compound	symmetry	case	functional	remark	result
MoSeTe	P3m1	-	rVV10	-	G_Hill 23.44 GPa; aggregate Young's modulus Y (VRH) 59.72 GPa; C11 127.5 GPa; C12 9.11 GPa; C13 27.95 GPa; C33 45.63 GPa
orthorhombic Fe3Mn2PdNi6	Pmm2	-	HSE06	doubtful: the cell isn't fully relaxed	DOS within ~0.4 eV of EF 0.293 states/eV per atom; spin polarization near the Fermi level -27.38 %; maximum site-projected spin moment 4.082 μ_B
Ca8Pd6CuAg	Fmm2	-4.5% biaxial strain in the (100) plane, other dimensions held	vdW-DF	-	computed VBM–CBM gap 0.00 eV
Tl2PbBr4	C2/m	-	HSE06	-	computed lowest direct bandgap 2.982 eV
Fe2Al3Ga	C2	on the lattice of Ru2Al3Ga	B1WC	-	computed VBM–CBM gap 0.84 eV
monoclinic Ti4AsSb2Bi	P2/m	-	MACE-MPA-0 (machine-learned potential)	-	compression modulus 84 GPa
orthorhombic Zr2TaNbGe2	Immm	+1.2% isotropic strain within the (001) plane	r2SCAN	-	V/N 19.0 A^3/atom
tetragonal LaY3Ag2	P4/mmm	-	PBEsol+SOC	-	V/N 26.3 A^3/atom